Calculations on NbW2Pd3 (P4/mmm) with vdW-DF3-opt2 yield a ΔH_f of -0.06 eV/atom. Calculations on LiYTe2 (P3m1) with PET-MAD-S 1.6 (machine-learned potential) yield a ΔH_f of -1.54 eV/atom. Calculations on YTa3Al8 (R3m) with r²SCAN yield a ΔH_f of -0.29 eV/atom. Calculations on Fr2AsOClF4 (I4mm) with PBEsol yield a ΔH_f of -2.11 eV/atom. With r²SCAN, we obtain for CaNiSn (P4/nmm) a ΔH_f of -0.49 eV/atom. With MACE-MPA-0 (machine-learned potential), we obtain for Ti6Ga2C (P4/mmm) a ΔH_f of -0.51 eV/atom. With PBEsol, we obtain for K2Pt3Te4 (Fmmm) a ΔH_f of -0.53 eV/atom. Calculations on In4Al3As2Bi5 (R3m) with HSE06 yield a ΔH_f of -0.10 eV/atom. With LDA, we obtain for CaGa2Se4 (P-42m) a ΔH_f of -0.87 eV/atom. Calculations on AgNiZn2 (P4/mmm) with PET-OMat-S (machine-learned potential) yield a ΔH_f of -0.09 eV/atom. With PBEsol, we obtain for CsNaMg2Sb2 (P-3m1) a ΔH_f of -0.51 eV/atom. With r2SCAN+D3(BJ), we obtain for CaPt2GaGe (I4mm) a ΔH_f of -0.85 eV/atom. Experiment gives BiF3 (phase not stated) a formation enthalpy of -887 kJ/mol (298 K). Calculations on BiF3 (Cmcm) with LDA (remark: doubtful: it includes the strain energy of another functional's geometry) yield a ΔH_f of -2.67 eV/atom. Calculations on CaIn2O4 (Cmcm) with r2SCAN+D3(BJ) yield a ΔH_f of -2.31 eV/atom. Calculations on In2NP (Pmn21) with r²SCAN yield a ΔH_f of -0.09 eV/atom. Calculations on Sr2SbBr (R-3m) with LDA (remark: doubtful: it includes the strain energy of another functional's geometry) yield a ΔH_f of -1.58 eV/atom. With HSE06, we obtain for CsBaN3O6 (R3) a ΔH_f of -1.00 eV/atom. With PBEsol, we obtain for Na2ThBr2I4 (C2/m) a ΔH_f of -1.52 eV/atom. Calculations on ScAsSe3 (P21/m) with PET-OMat-S (machine-learned potential) yield a ΔH_f of -0.88 eV/atom. With r2SCAN+D4, we obtain for H2AlBr5 (P1) a ΔH_f of -0.91 eV/atom. Calculations on Sr4BrCl7 (P-43m) with PBEsol+D3(BJ) (remark: doubtful: it includes the strain energy of another functional's geometry) yield a ΔH_f of -2.66 eV/atom. Calculations on Cr2RhAu5 (I4/mmm) with r2SCAN+rVV10 yield a ΔH_f of -0.03 eV/atom. Calculations on Ni2AuGa (P4/mmm) with r2SCAN-L yield a ΔH_f of -0.17 eV/atom. With PBEsol, we obtain for AuIn2Pd2Sb (R-3m) a ΔH_f of -0.35 eV/atom.